Li4GeSe4 in Cmcm
functional: r²SCAN shifted to the HSE06 gap
calculated onset above band gap: 0.42 eV
onset of direct absorption at 10 per μm: 3.38 eV
direct absorption at 589 nm: 0.00 per μm
efficiency of an ideal solar cell 0.5 μm thick by direct absorption: 7.2 %

Li2CaPaSe4 in #119
functional: r²SCAN shifted to the HSE06 gap
calculated onset above band gap: 0.28 eV
onset of direct absorption at 10 per μm: 3.91 eV
direct absorption at 589 nm: 0.19 per μm
efficiency of an ideal solar cell 0.5 μm thick by direct absorption: 11.1 %

SrSn2Se3 in #26
functional: r²SCAN+rVV10 shifted to the HSE06 gap
calculated onset above band gap: 0.50 eV
onset of direct absorption at 10 per μm: 1.84 eV
direct absorption at 589 nm: 21 per μm
efficiency of an ideal solar cell 0.5 μm thick by direct absorption: 17.2 %

BaCd2Sb2 in #164
functional: r²SCAN+rVV10 shifted to the HSE06 gap
calculated onset above band gap: 0.16 eV
onset of direct absorption at 10 per μm: 1.77 eV
direct absorption at 589 nm: 18 per μm
efficiency of an ideal solar cell 0.5 μm thick by direct absorption: 14.1 %